DFT-r2SCAN gives InAu₅Pd₆ (Cmmm, orthorhombic) a D(EF) of 0.28 per eV per atom.

DFT-r2SCAN gives Ir₁₂Fe₃V (P4/mmm, tetragonal) a D(EF) of 0.83 per eV per atom.